First-principles data

According to RPBE//rev-vdW-DF2, the dissociation step *HCOOH → *HCO + *OH on O/Ru(10-15) with 8.9 O atoms per nm² already on the surface (in-plane cell area 1.35 nm²) (remark: the layer rearranges into a higher form than its reference, and a lower one may exist; the barrier may be too high, as the path starts above the reactants' lowest state; the search may have missed a lower arrangement of the layer) has an E_a of the reverse step, with the products adsorbed apart as the reference of 1.20 eV.

According to RPBE//rev-vdW-DF2, SiH₂I₂* scission to SiHI₂* + H* on Si-terminated PtSi (011) (axis convention b < a < c) precovered by 17.7 Pt nm⁻² (in-plane cell area 1.58 nm²) (remark: a pose with a barely broken bond is lower; an adsorbed state may be short-lived; the saddle is mainly another motion than the bond's breaking) has an E_a of the reverse step, with the products adsorbed apart as the reference of 1.25 eV.

At the optB88-vdW//rev-vdW-DF2 level, the reaction SiHI2* → SiI2* + H* on Si-terminated Mo3Si(110) precovered with 14.8 F per nm² (1.35 nm² cell) (remark: the same calculation in rev-vdW-DF2 missed its lab check on clean surfaces' barriers; the surface itself rearranges; the layer rearranges into a lower form than its reference; the layer has a lower arrangement that the search missed; the layer rearranges into a higher form than its reference, and a lower one may exist; may include a further rebuilding of the surface) shows an E_a of the reverse step, with the products adsorbed apart as the reference of 0.89 eV.

According to optB88-vdW//rev-vdW-DF2, the reaction Si3H8* → SiH3SiHSiH3* + H* on Si-terminated CoSi2(111) precovered with 2.7 Me-amd per nm² (1.49 nm² cell, Me-amd: N,N'-dimethylacetamidinate) (remark: the same calculation in rev-vdW-DF2 missed its lab check on clean surfaces' barriers; the layer rearranges into a lower form than its reference; the layer has a lower arrangement that the search missed; the surface itself rearranges; the layer rearranges into a higher form than its reference, and a lower one may exist) has an E_a of the reverse step, with the products adsorbed apart as the reference of 0.79 eV.

According to rev-vdW-DF2, the dissociation of adsorbed MoOF₄ into adsorbed MoOF₃ and F on O-precovered Mo(110) (10.7 O atoms per nm²) (in-plane cell area 1.12 nm²) (remark: this method missed its lab check on clean surfaces' barriers; the layer rearranges into a higher form than its reference, and a lower one may exist; the layer has a lower arrangement that the search missed) has an E_a of the reverse step, with the products adsorbed apart as the reference of 1.17 eV.

At the optB88-vdW//rev-vdW-DF2 level, the surface reaction NH_ad → H_ad + N_ad on Ir(211) in the presence of 9.1 coadsorbed NH per nm² (in-plane cell area 1.09 nm²) (remark: the same calculation in rev-vdW-DF2 missed its lab check on clean surfaces' barriers; the layer rearranges into a higher form than its reference, and a lower one may exist; the barrier may be too high, as the path starts above the reactants' lowest state) shows an E_a of the reverse step, with the products adsorbed apart as the reference of 0.81 eV.

At the r2SCAN+rVV10//rev-vdW-DF2 level, the elementary step Si₃H₈* → SiH₃SiHSiH₃* + H* on CoSi(100) (Co/Si termination) precovered with 1.9 ethylcyclopentadienyl (EtCp) per nm² (in-plane cell area 1.56 nm²) (remark: the same calculation in rev-vdW-DF2 missed its lab check on clean surfaces' barriers; the barrier may be too high, as the path starts above the reactants' lowest state; the slab's lower magnetic state isn't used) shows an E_a of the reverse step, with the products adsorbed apart as the reference of 1.00 eV and an apparent activation barrier, referenced to the gas-phase reactant of -2.83 eV.

At the r2SCAN+rVV10//rev-vdW-DF2 level, H transfer from adsorbed SiH₃Cl to the surface, leaving adsorbed SiH₂Cl, on Si-terminated C54-TiSi₂(111) already bearing 1.7 C₆H₆ per square nanometer (in-plane cell area 1.82 nm²) (remark: the same calculation in rev-vdW-DF2 missed its lab check on clean surfaces' barriers) shows an E_a of the reverse step, with the products adsorbed apart as the reference of 0.53 eV and an apparent activation barrier, referenced to the gas-phase reactant of -0.49 eV.

According to optB88-vdW//rev-vdW-DF2, the reaction AlH(CH3)2* → AlH(CH3)* + CH3* on Al/Sc-terminated Al3Sc(111) precovered with 4.3 N(CH3)2 per nm² (1.16 nm² cell) (remark: the same calculation in rev-vdW-DF2 missed its lab check on clean surfaces' barriers; the layer rearranges into a higher form than its reference, and a lower one may exist; the barrier may be far too high, as the path may not begin at the reactant's lowest pose; the surface itself rearranges) has an E_a of the reverse step, with the products adsorbed apart as the reference of 1.57 eV.

According to optB88-vdW//rev-vdW-DF2, SiH₃Cl* → SiH₂Cl* + H* on Si-terminated NbSi₂(10-12) with 13.7 Si/nm² preadsorbed (in-plane cell area 1.53 nm²) (remark: the same calculation in rev-vdW-DF2 missed its lab check on clean surfaces' barriers; the surface itself rearranges; the layer has a lower arrangement that the search missed) has an E_a of the reverse step, with the products adsorbed apart as the reference of 1.62 eV.

According to RPBE//rev-vdW-DF2, SiH₃CH₃* → CH₃* + SiH₃* on silicon-terminated tetragonal MoSi₂(112) with 19.4 preadsorbed Mo/nm² (in-plane cell area 1.24 nm²) (remark: the surface itself rearranges; the layer rearranges into a lower form than its reference; an adsorbed state may be short-lived) has an E_a of the reverse step, with the products adsorbed apart as the reference of 1.70 eV.

According to RPBE//rev-vdW-DF2, the reaction H2* → 2 H* on Si-terminated IrSi(011) (axes b < a < c) precovered with 15.3 Si per nm² (in-plane cell area 1.57 nm²) (remark: the surface itself rearranges; the layer is metastable) has an E_a of the reverse step, with the products adsorbed apart as the reference of 2.06 eV.

At the optB88-vdW//rev-vdW-DF2 level, the SiH₂Cl₂* → SiHCl₂* + H* step on a NiSi(111) slab with Ni/Si termination and 1.9 Me-amd per nm² already adsorbed (1.54 nm² cell, Me-amd: N,N'-dimethylacetamidinate) (remark: the same calculation in rev-vdW-DF2 missed its lab check on clean surfaces' barriers; the layer rearranges into a higher form than its reference, and a lower one may exist; the barrier may be too high, as the path starts above the reactants' lowest state; the search may have missed a lower arrangement of the layer; the saddle is mainly another motion than the bond's breaking) shows an E_a of the reverse step, with the products adsorbed apart as the reference of 1.63 eV.